BaCd2Sb2 (P-3m1) was studied in PBE (remark: doubtful), where its N(E) within ~0.2 eV of E_F equals 0.031 states/eV per atom.
Ti2TaAl3 (Pmmm) (+1% biaxial strain in the (100) plane) was studied in revTPSS, where its N(E) within ~0.2 eV of E_F equals 0.632 states/eV per atom.
Within PBEsol, Cu3Se2 (Cmm2) (-3.6% biaxial strain in the (001) plane, other dimensions held) is found to have a N(E) within ~0.2 eV of E_F of 0.769 states/eV per atom.
Within WC, CoFeNi (P2/m) (+1.6% uniaxial strain along [001], other dimensions held) is found to have a N(E) within ~0.2 eV of E_F of 0.841 states/eV per atom, a degree of spin polarisation around E_F of -61.44 % and a maximum local spin moment of 2.673 μ_B.
BaSrZr2Te6 (P-6m2) was studied in SCAN, where its N(E) within ~0.2 eV of E_F equals 0.368 states/eV per atom.
Within revPBE+D3(BJ)+SOC, AgAl (P-6m2) (-0.8% biaxial strain in the (0001) plane) is found to have a N(E) within ~0.2 eV of E_F of 0.221 states/eV per atom and an average Fermi velocity of 9.976 10⁵ m/s.
AgCoMn2Sb2 (R3m) (-2% uniaxial strain along [11-20]) was studied in PBE, where its N(E) within ~0.2 eV of E_F equals 0.338 states/eV per atom, its degree of spin polarisation around E_F equals 70.11 %, its maximum local spin moment equals 3.842 μ_B, its energy relative to the unstrained structure equals 1.648 meV per atom and its uniaxial tensile stress (negative in compression) equals -1.381 GPa.
Within PBE, B2CoMnP2 (Pm) is found to have a N(E) within ~0.2 eV of E_F of 0.548 states/eV per atom, a degree of spin polarisation around E_F of 2.48 % and a maximum local spin moment of 1.009 μ_B.
BrNbP (P-6m2) was studied in optB88-vdW (remark: doubtful), where its N(E) within ~0.2 eV of E_F equals 0.514 states/eV per atom.
MoNbSe2Te2 (P-6m2) (at 4.5 GPa) was studied in vdW-DF-cx (remark: doubtful: the average over energy may be far from the value at the Fermi level itself, and can even change the other way), where its N(E) within ~0.2 eV of E_F equals 0.826 states/eV per atom.
Mg3Sc (Pm-3m) (on the lattice of ScIn3) was studied in AM05, where its N(E) within ~0.2 eV of E_F equals 0.887 states/eV per atom, its G_VRH equals 17.54 GPa, its E_VRH equals 46.96 GPa, its C11 equals 51.54 GPa, its C12 equals 47.13 GPa and its C44 equals 48.38 GPa.
Within PBE, CSiGe2 (R3m) is found to have a N(E) within ~0.2 eV of E_F of 0.113 states/eV per atom.
Within r²SCAN+rVV10, ReSSe (P-3m1) (+3% biaxial strain in the (0001) plane) is found to have a N(E) within ~0.2 eV of E_F of 1.061 states/eV per atom.
Within PBEsol, BC2Hf2Zr (P3m1) (+1% uniaxial strain along [0001]) is found to have a N(E) within ~0.2 eV of E_F of 0.234 states/eV per atom.
Within optB88-vdW, Fe7Ru (P-6m2) (at 4 GPa) (remark: doubtful) is found to have a N(E) within ~0.2 eV of E_F of 1.173 states/eV per atom.
ReS3SeTi (P3m1) was studied in LDA, where its N(E) within ~0.2 eV of E_F equals 0.643 states/eV per atom.
Au3Ni5 (I4/mmm) (-3% biaxial strain in the (110) plane) was studied in r2SCAN, where its N(E) within ~0.2 eV of E_F equals 1.266 states/eV per atom, its degree of spin polarisation around E_F equals -75.57 % and its maximum local spin moment equals 0.749 μ_B.
Within PW91, NbP2Ta (P-6m2) (-3% uniaxial strain along [1-100]) is found to have a N(E) within ~0.2 eV of E_F of 0.163 states/eV per atom and an average Fermi velocity of 3.475 10⁵ m/s.
Within revPBE, AgCa2Co (P4/mmm) (-2% biaxial strain in the (001) plane) (remark: doubtful) is found to have a N(E) within ~0.2 eV of E_F of 1.137 states/eV per atom, a degree of spin polarisation around E_F of -68.90 %, an energy relative to the unstrained structure of 3.034 meV per atom and an average in-plane stress (σ_xx + σ_yy)/2 (tensile > 0) of -1.118 GPa.
CGe3Si2 (P3m1) was studied in GFN1-xTB (tight binding), where its N(E) within ~0.2 eV of E_F equals 0.133 states/eV per atom, its G_VRH equals 18.05 GPa, its E_VRH equals 50.62 GPa, its C11 equals 102.6 GPa, its C12 equals 91.07 GPa and its C13 equals 55.33 GPa.
Within PBE, rock-salt TiN (Fm-3m) (+2% uniaxial strain along [001], other dimensions held) is found to have a N(E) within ~0.2 eV of E_F of 0.436 states/eV per atom, an average Fermi velocity of 6.857 10⁵ m/s, an energy relative to the unstrained structure of 6.305 meV per atom and a uniaxial tensile stress (negative in compression) of 10.32 GPa.
AsCdClSi (P3m1) was studied in MS2 (remark: doubtful: the average over energy may be far from the value at the Fermi level itself, and can even change the other way), where its N(E) within ~0.2 eV of E_F equals 0.172 states/eV per atom.
Within PBE, AlC2CdNi6 (P4/mmm) (on the lattice of Ni6ZnAlC2) is found to have a N(E) within ~0.2 eV of E_F of 0.529 states/eV per atom.
CuZr2 (I4/mcm) was studied in LAK, where its N(E) within ~0.2 eV of E_F equals 1.141 states/eV per atom.